Calculated properties

formula & symmetry & case & method & remark & result \\
\hline
β-NaAlO2 & - & - & DFT (r2SCAN) & - & lattice thermal conductivity along the most conductive direction at room temperature (BTE, r2SCAN) 10.72 W/m-K \\
Ta5Si3N & P6_3/mcm & - & DFT (r2SCAN) & - & E_f -0.75 eV atom⁻¹ \\
Y3AlSe6 & Cmc2_1 & - & DD-r2SCANH with spin-orbit coupling & - & calculated bandgap energy 2.95 eV \\
AgCu2AsTe4 & I-4 & temperature: 300 & Boltzmann equation in r2SCAN & without scattering by electrons; metallic, and in good metals electrons carry most of the heat; the lattice part leaves out scattering by electrons, so may be too high & directionally averaged lattice thermal conductivity κ_L at room temperature from the r2SCAN phonon BTE 2.29 W/m-K; lattice thermal conductivity along the least conductive direction at room temperature (r2SCAN) 2.01 W/m-K; lattice thermal conductivity anisotropy κ_max/κ_min at room temperature (r2SCAN) 1.21 \\
CrZrTe4 & P2/m & - & r2SCAN+rVV10 & the magnetic order is undecided & net magnetic moment μ 0.44 μB per atom \\
CdZn2S3 & Cmc2_1 & temperature: 300 & DFT (r2SCAN) & - & lattice thermal conductivity along the c axis at room temperature (BTE, r2SCAN) 11.25 W/m-K \\
(001)-oriented Mn2Pd5Au5 surface & C2/m & - & DFT (r2SCAN) & - & E_surf 1.39 J/m² \\
Ge(TeO3)2 & P2_1/c & - & hybrid DFT (HSE06) & - & calculated smallest direct gap 5.54 eV; calculated E_g (with SOC) 5.41 eV; calculated density 5.06 g/cm³; E_compound − E_competing phases -13 meV atom⁻¹ \\
SrMg2P2 & P-3m1 & - & a thermal average over PBEsol's bands (fitted to HSE06's, with spin-orbit coupling) & - & m*_h,cond (HSE06 bands) 0.801 m0 \\
Nb2Fe3Al & P63/mmc & (21-30) surface & DFT (r2SCAN) & - & E_surf 2.63 J/m² \\
ordered InAs0.5P0.5 & I-42d & - & r2SCAN+rVV10 & - & lattice thermal conductivity along the a axis at room temperature from the Boltzmann transport equation with r2SCAN 35.56 W/m-K; BTE-calculated b-direction phonon thermal conductivity κ_ph at room temperature in r2SCAN 35.56 W/m-K; lattice thermal conductivity along the c axis at room temperature (BTE, r2SCAN) 33.79 W/m-K; κ-weighted median phonon MFP (r2SCAN, BTE, 300 K) 845.6 nm; r2SCAN-BTE orientationally averaged lattice thermal conductivity at room temperature in the isotopically pure limit 35.06 W/m-K; relative weight of four-phonon processes in the scattering of heat-conducting phonons at room temperature (r2SCAN Boltzmann transport) 34.6 % \\
CsAu2In2 & C2/m & - & DFT (r2SCAN) & - & net magnetic moment μ 0.00 μB per atom \\